amorphous phase of InGaZnO<sub>4</sub> (3 K/ps quench), O atom (neighbours Ga at 1.83 Å (which has 4 O), Ga at 1.87 Å (5 O), In at 2.22 Å (5 O); 3.32 Å from the defect) at an O vacancy (charge 0; the missing O was bonded to 2 In and 1 Zn; nearest metals In at 1.8 Å, In at 1.9 Å, Zn at 2.0 Å, Ga at 3.0 Å and Zn at 3.4 Å), broadening of 1 eV, energy axis shifted so the ZnO peak matches experiment | r²SCAN with a full core hole (remark: such values missed their lab check; a learned potential made the glass) | photon energy at which the O K-edge absorption cross section first reaches 0.25 Mb: 531.77 eV | center of gravity of the O K-edge absorption from 528 to 548 eV: 539.08 eV | photon energy of the 1st of 3 absorption maxima at the oxygen K edge: 535.3 eV | energy of the 2nd of 3 peaks in the O K-edge XANES: 538.4 eV | O K-edge XANES peak position (peak 3 of 3): 545.7 eV
OH-terminated SiO<sub>2</sub>(101) (α-cristobalite, single silanols, 4.9 OH nm⁻²), etch step (*O)3Si(OH) + H2O(g) → (*O)2Si(OH)2 + *OH (H2O breaking the Si-O back bond, with a neighbouring group of the surface as the proton's relay), computational cell spanning 1.63 nm² in the surface plane | HSE06-D3(BJ)//r²SCAN+rVV10 (remark: not checked against measurements) | E<sub>ads</sub> of the reactant (negative if bound): -0.72 eV | reaction energy from separated reactants to product: 0.61 eV | reaction energy E<sub>rxn</sub> of product formation at the best site located, referenced to infinitely separated reactants: -0.05 eV